First-principles data

formula & system & method & remark & surface stress along the 2.95 Å cell edge (tensile positive) [N/m] & τ$_{⊥}$ (surface stress normal to the 2.95 Å cell edge, tension positive) [N/m] & magnitude of the surface shear stress along the 2.95 Å cell edge [N/m] \\
\hline
free-standing rutile (P42/mnm) TiO$_{2}$(100) slab with 8 cation layers & uncovered surfaces & r2SCAN+rVV10 & not checked against measurements & 1.62 & -1.53 & 0.06 \\